Calculated properties

Crystal  System  Method  Remark  E_ads of the molecule (negative = bound) [eV]
bare Cu(111)  HfCl4 adsorbed on a full inhibitor layer of butylphosphonic acid (bound by BuPO3H2 → PC4H10O3* + ½ H2; 5.4 per nm²), less one molecule per cell,, 1.48 nm² cell  r²SCAN+rVV10  not checked against measurements; the adsorbed precursor has a lower state, perhaps behind a barrier; the reference layer relaxed to a lower form  -0.32
bare W(110) surface  Mo(CO)6 adsorbed on a full inhibitor layer of CF3COOH (bound by CF3COOH → C2OF3* + O* + ½ H2; 3.4 per nm²), A = 1.48 nm² per cell  optB88-vdW//r²SCAN+rVV10  not checked against measurements  -0.08
bare Ru(0001)  methoxo(methyl)bis(methylcyclopentadienyl)hafnium adsorbed on a full inhibitor layer of trimethoxy(propyl)silane (bound by Si(nPr)(OMe)3 → SiC6H15O3* + ½ H2; 1.9 per nm²), less one molecule per cell,, 1.57 nm² cell  rev-vdW-DF2//r²SCAN+rVV10  not checked against measurements  -1.41
amorphous Si3N4 with 4.3 NH2 and 4.3 NH per nm², carrying the product of N-H* + RuCp2 → N-Ru(C5H5)* + CpH  H2 adsorbed, 1.16 nm² cell  optB88-vdW//r²SCAN+rVV10  not checked against measurements; one patch of a glass that a learned potential made; the reference surface relaxed to a lower form; the slab has a lower form  -0.11
amorphous Al2O3 bearing 7.2 fluorine atoms per square nanometer  (dimethylamino)trimethylsilane adsorbed, A = 1.11 nm² per cell  optB88-vdW//r²SCAN+rVV10  not checked against measurements; one patch of a glass that a learned potential made; the slab has a lower form  -2.03
clean (100) surface of TiN  butanethiol adsorbed, A = 1.16 nm² per cell  optB88-vdW//r²SCAN+rVV10  not checked against measurements  -1.07
hydroxylated m-ZrO2(-111), bridging OH coverage 4.5 nm⁻²  HfI4 adsorbed, A = 1.33 nm² per cell  ωB97M-V//r²SCAN+rVV10  not checked against measurements; includes a rearrangement of the surface  -3.66
clean Ge(100)-p(2×2) with buckled dimers  PH3 adsorbed, A = 1.28 nm² per cell  optB88-vdW//r²SCAN+rVV10  not checked against measurements  -0.85
amorphous SiO2 with 4.1 OH per nm²  bis(ethylcyclopentadienyl)ruthenium adsorbed on a full inhibitor layer of (dimethylamino)trimethylsilane (bound by SiMe3(NMe2) + H* → SiC3H9* + C2H7N; 2.8 per nm²), less one molecule per cell,, 1.45 nm² cell  HSE06-D3(BJ)//r²SCAN+rVV10  not checked against measurements; one patch of a glass that a learned potential made; the slab has a lower form  -0.84
bare Mo(110) surface  MoCl5 adsorbed on a full inhibitor layer of diethyl sulfide (bound by Et2S → C2H5S* + C2H5*; 2.6 per nm²), less one molecule per cell,, A = 1.54 nm² per cell  r²SCAN+rVV10  not checked against measurements; the reference layer relaxed to a lower form  -6.62
bare Pt(111)  tricarbonyl(1,3-cyclohexadiene)ruthenium adsorbed, 1.07 nm² cell  r²SCAN+rVV10  its electronic state is in doubt; the adsorbed molecule has a nearly broken bond  -3.21
amorphous Si2N2O with surface coverages of 1.7 nm⁻² for NH2, 3.4 nm⁻² for OH and 3.4 nm⁻² for NH  tetrakis(ethylmethylamido)hafnium adsorbed, A = 1.18 nm² per cell  rev-vdW-DF2//r²SCAN+rVV10  not checked against measurements; crowded by its periodic images; one patch of a glass that a learned potential made; the slab has a lower form  -1.14
amorphous HfO2 with 6.7 OH per nm²  p-toluidine adsorbed, 1.19 nm² cell  r²SCAN+rVV10  not checked against measurements; one patch of a glass that a learned potential made  -1.54
amorphous TiO2 with 4.1 OH per 100 Å² of surface  tricarbonyl(trimethylenemethane)ruthenium adsorbed on a full inhibitor layer of aniline (bound by aniline + OH* → C6H6N* + H2O; 2.7 per nm²), A = 1.46 nm² per cell  HSE06-D3(BJ)//r²SCAN+rVV10  not checked against measurements; one patch of a glass that a learned potential made  -0.97
Si(100)-(2×1) with two H per dimer, one on each dimer atom  dicarbonyl(methylcyclopentadienyl)(nitrosyl)molybdenum adsorbed, A = 1.18 nm² per cell  optB88-vdW//r²SCAN+rVV10  not checked against measurements  -0.73